Simulation summary

HSEsol gives Si_B in In2AlBAs4 in Amm2 (1 in 4) (remark: doubtful: a missing or small moment may come from starting with too little spin, or none) a computed HOMO-LUMO energy gap ΔEHL of 0.000 eV, a net magnetic moment of the simulation cell (spin only) of 0.000 μB and a highest spin moment of any atom of 0.000 μB.
AM05 gives vanadium at the Si position in K2NiF4-type Ca2SiO4 (1 in 9) a computed HOMO-LUMO energy gap ΔEHL of 0.041 eV.
PBEsol gives Co_Mn in Ca2MnSbO6 in P2_1/m (1 in 4) (remark: not the ground state) a computed HOMO-LUMO energy gap ΔEHL of 0.000 eV.
optB88-vdW gives Cl substituting for Se (3-fold site) in laitakarite (Bi4Se3) in R-3m (1 in 12) a computed HOMO-LUMO energy gap ΔEHL of 0.000 eV.
r2SCAN0 gives Ge_i× in BeCu2GeTe4 in I-4 (40-atom cell) a computed HOMO-LUMO energy gap ΔEHL of 1.387 eV.
DD-r2SCANH gives Pd_V in TaVO5 in Pnma (1 in 4) (remark: doubtful: the moment doesn't fit the electron count, so bands are partly filled on this k-mesh) a computed HOMO-LUMO energy gap ΔEHL of 0.000 eV, a net magnetic moment of the simulation cell (spin only) of 2 μB and a highest spin moment of any atom of 0.770 μB.
r²SCAN predicts that In4Ga3AlSb8 in Pm has a computed HOMO-LUMO energy gap ΔEHL of 0.145 eV.
r²SCAN gives Si_Nb× in Nb2RuSi2 in C2/m (30-atom cell) a computed HOMO-LUMO energy gap ΔEHL of 0.000 eV.
r2SCAN+D3(BJ) gives In6AlAs5Sb2 in P1 a computed HOMO-LUMO energy gap ΔEHL of 0.194 eV.
HSE06 gives P_O (next to 1 W) in WO3 in P6_3/mcm (1 in 18) a computed HOMO-LUMO energy gap ΔEHL of 0.849 eV, a net magnetic moment of the simulation cell (spin only) of 1 μB and a highest spin moment of any atom of 0.499 μB.
r2SCAN+rVV10 predicts that Ga_Sn in Cu2CdSnS2Se2 in Fmm2 (1 in 4) has a computed HOMO-LUMO energy gap ΔEHL of 0.000 eV.
rSCAN predicts that S_W× in a sheet of WMoS4 (24-atom cell) has a computed HOMO-LUMO energy gap ΔEHL of 0.415 eV.